{"formula": "ZrSe2", "case": "sheet", "xc": "DFT-r2SCAN", "me* [m0]": 0.42}
{"formula": "Ga2B3P5", "sg": "Imm2", "case": "+2.4% uniaxial strain along [001]", "xc": "DFT-r2SCAN", "me* [m0]": 0.33}
{"formula": "Ge5SiN8", "sg": "I-4", "case": "+0.5% biaxial strain in the (001) plane", "xc": "DFT-PBEsol", "me* [m0]": 0.25}
{"formula": "cubic perovskite CsCdF₃", "case": "biaxially strained by +3% in the (111) plane", "xc": "DFT-PBEsol", "me* [m0]": 0.40}